crystal & space group & theory & result \\
\hline
CaLaPd2Al4 & Amm2 & DFT-r2SCAN & Ca-3d N(EF) per eV per Ca atom 0.40; La-5d N(EF) per eV per La atom 1.17; La-4f N(EF) per eV per La atom 0.070; Pd-4d N(EF) per eV per Pd atom 0.14; Al-3p N(EF) per eV per Al atom 0.49 \\
Ti4CBi2 & Pbam & DFT-r2SCAN & g(EF) 0.70 per eV per atom \\
Ti6SnBi2 & P-62m & DFT-r2SCAN & optical absorption per unit volume of a small spherical particle in water between 400 and 700 nm 17 μm²/μm³; optical absorption per unit volume of a small spherical particle in water between 700 and 1350 nm 4.7 μm²/μm³ \\
Sc3MgZn8 & P3m1 & DFT-r2SCAN & imaginary dielectric function ε2 (interband only) at 3 eV 10; imaginary dielectric function ε2 (interband only) at 5 eV 11 \\